First-principles data

According to LAK ΔSCF on r2SCAN geometries, a Mo atom (bonded to 1 O at 2.03 Å, 8 Mo at 2.51 to 3.23 Å and 1 Y at 3.56 Å; bonded to the added Y; in the electrode's outer plane) at Y on Hf's site (3.0 Å into the monoclinic HfO2(010) from the electrode's outer plane) in a stack of Mo(110)/m-HfO2(010)/Mo(110) stack with 5.6 extra O atoms per nm² (remark: atoms' shifts narrowly missed their lab check; one small model of the interface; atoms move off their sites) has a core-level Mo 3d binding-energy shift (relative to the same atom without the defect) of -0.12 eV.
At the HSE06 ΔSCF on r2SCAN geometries level, an O–W defect pair (O_S–W_Mo) in molybdenite (molybdenum disulfide) [P63/mmc] (2H polytype, at the measured lattice, charge 0, atom: Mo with 1 O at 2.08 Å and 5 S at 2.39 to 2.41 Å, 2.1 Å from the defect) (remark: such values missed their lab check, which had only other elements) shows a core-level Mo 3d binding-energy shift (relative to the perfect crystal) of 0.23 eV.